Computed values

[r2SCAN+rVV10] Ca-doped antipolar orthorhombic Pbca ZrO2 with 3.12% Ca on the cation sites and 1.56% charge-compensating O vacancies on the O sites, lattice-matched to the polar phase's (111) plane under -2% biaxial strain, own minimum-energy orientation, cation disorder from a single Zr31CaO63 SQS (remark: not checked against measurements): energy relative to the polar orthorhombic Pca2_1 film = -19.3 meV per formula unit
[r2SCAN] Al2Ga2Ca (I4/mmm, #139), r2SCAN-relaxed structure: product of bulk resistivity and electron mean free path for current along a, with constant mean free path = 15.3 ×10⁻¹⁶ Ω m², product of bulk resistivity and electron mean free path for current along c, with constant mean free path = 31.9 ×10⁻¹⁶ Ω m², product of bulk resistivity and electron mean free path ρ_0λ (constant λ, conductivity averaged over directions) = 18.5 ×10⁻¹⁶ Ω m²
[PBEsol] MgO (magnesia) (Fm-3m, #225), interstitial C atom, neutral defect with 2 unpaired electrons: on-site force constant of C along the softest direction = 10.5 eV/Å², intermediate principal value of the onsite force-constant tensor Φ_ii of the carbon atom = 10.5 eV/Å², C self-force constant along the stiffest principal axis = 58.7 eV/Å²
[r2SCAN] HfO2 (hafnium dioxide) (Pca2_1, #29), interstitial K atom, at the energy minimum of the migration path (remark: a rival form or path lies close; not checked against measurements): Ω_rel for q = +1 with E_F at the valence-band maximum = 18.7 Å^3, V_rel (q = +1, E_F = CBM) = 20.4 Å^3
[r2SCAN+rVV10] otherwise H-covered Si(001)-2×1, with one Ge atom just under the site, reaction Cl* + H* → HCl(g) (recombinative desorption) at the two atoms of one dimer (Si-Cl and Si-H), 2.36 nm² cell (remark: this method missed its lab check on barriers; no saddle was found): energy barrier = 3.07 eV
[rev-vdW-DF2 on r2SCAN+rVV10 geometries] one Fe atom on free-standing monolayer 1H-WSe2 with two neighbouring Se vacancies in the upper face (remark: not checked against measurements): energy barrier for penetration through the sheet from above, measured from the landing site = 2.49 eV, ΔE‡ for upward passage through the sheet, relative to the landing site on the lower face = 0.04 eV
[RPBE + defect scattering theory] MoSi2 (moly disilicide) (I4/mmm, #139), Mo-site Re (remark: not checked against measurements; only the initial slope, as a whole at.% may add far less; may not be converged with the cell's size): Δρ_0,avg/c in the dilute limit = 16.2 μΩ cm per at.%
[ωB97M-V//ωB97X-D3(BJ)] reaction IO2(g) + e⁻ → IO(g) + O⁻(g) (remark: not checked against measurements; unsure, as CCSD(T) disagrees): thermochemical onset at 0 K = 0.74 eV
[harmonic transition-state theory on RPBE//rev-vdW-DF2] CH2NH* → CH2N* + H* on Ru(0001): log10 of the forward rate coefficient in s⁻¹ at 200 °C = 6.2, log10 of the forward rate coefficient in s⁻¹ at 300 °C = 7.4, log10 of the forward rate coefficient in s⁻¹ at 400 °C = 8.3, log10(k_rev/s⁻¹) at 300 °C, per site at unit coverages = 1.2, log₁₀ of the surface reaction probability per collision from the gas phase at 300 °C = -1.5
[r2SCAN] bulk SiGe (F-43m) in which 3.12% of the germanium sites are occupied by gallium (impurity density 7.3×10²⁰ cm⁻³), chemically ordered alloy, periodic neutral impurities, r2SCAN lattice of the undoped host, spin-orbit coupling neglected (remark: not checked against measurements): Fermi velocity relative to that of the undoped band, corrected for supercell zone folding = 1, Bloch spectral weight of the unfolded band at the Fermi level E_F = 94 %, site-projected band weight on Ga (Fermi surface) = 4.3 %, fraction of the band on the replaced host atom prior to doping, at the Fermi surface = 1.9 %
[ωB97M-V//ωB97X-D3(BJ)] gaseous NiF(dmamp), name: (1-dimethylamino-2-methyl-2-propoxo)fluoronickel (remark: not checked against measurements): adiabatic IE = 8.38 eV, electron affinity E(optimized neutral) − E(optimized anion) = 0.83 eV, vertical electron detachment energy of the anion = 1.16 eV
[transition-state theory on rev-vdW-DF2//r2SCAN+rVV10] clean Co(0001), reaction MoCl5 → MoCl4* + Cl* at a full inhibitor layer of acetylacetone (enol) (bound by Hacac → C5H7O2* + ½ H2; 2.7 per nm²), 1.47 nm² slab cell, gas phase at 10 Pa (remark: not checked against measurements; a product has no bond to the surface, and might desorb; each molecule is taken to wait as the bound ion; from a constrained structure, not a true saddle; the adsorbed precursor is ionized, so this holds only at about one per cell; the product can fall back, so it assumes a further step that takes 1 s; the top may be a constrained point on the way into the layer; with estimated vibrations): log10 of the net rate per site in s⁻¹ at 250 °C, for this reaction in the absence of competing ones = -4.2, log10 of the net rate per site in s⁻¹ at 400 °C, for this reaction in the absence of competing ones = -6.4, log10 of the net rate per site in s⁻¹ at 550 °C, for this reaction in the absence of competing ones = -7.8
[HSE06] a-Al2O3/a-InGaZnO4 stack, Al atom (bonded to 5 O at 1.81 to 2.02 Å; 4.7 Å into the amorphous Al2O3 from the interface) in a stack (remark: one small model of the interface): net charge on Al from ground-state IAO population analysis = 1.31 e
[PBE0-D3(BJ)//ωB97X-D3(BJ)] e + Si(GeH3)F3 → GeH3 + SiF3+ + 2e (dissociative ionization, gas phase) (remark: not checked against measurements): thermochemical onset at 0 K = 12.55 eV
[r2SCAN ΔSCF] amorphous In-Ga-Zn oxide (In:Ga:Zn = 1:1:2), O atom (of a hydroxyl; neighbours Ga at 1.90 Å (which has 4 O), Zn at 2.07 Å (5 O); H at 0.978 Å; 0.98 Å from the defect) at interstitial H (charge +1; as a hydroxyl; nearest metals Ga at 2.4 Å, Zn at 2.6 Å, Zn at 2.8 Å, Ga at 2.8 Å and In at 3.0 Å) (remark: a learned potential made the glass; without the cell's charged background, about 0.2 eV higher per unit of positive charge): O 1s XPS binding energy shift vs. the mean over O atoms in the defect-free film = 1.99 eV
[r2SCAN with HSE06 band edges] ZnInGaO4 (IGZO) (R3m, #160), O-site B, Wyckoff 3a site, 3-fold coordinated by Ga, mean neighbour distance 1.91 Å (remark: a lower state may be missing; an unsure finite-size correction; the host's gap may be too narrow; the carriers probably lie mostly on the host's atoms): (5+/3+) level relative to the valence band maximum = 1.21 eV, (5+/3+) level's depth below the conduction band minimum = 1.82 eV